DFT results

Within r2SCAN ΔSCF on r2SCAN+rVV10 geometries, a surface Al atom (bonded to 5 O; 1.4 Å below the adsorbate-free surface's top heavy atom) beside intact adsorbed SnF4 on hydroxylated α-Al2O3(0001), with 15.3 bridging OH per nm² (coverage 0.73 per nm²) (remark: its lab check passed, but had no case like this; its calibration, in a metal, may not carry over; at best metastable, as a reacted form is lower; a bond of the surface opens) is found to have an Al 2p3/2 core ionization energy (relative to the vacuum level of the surface with no adsorbate, calibrated using one experimental peak) of 77.97 eV.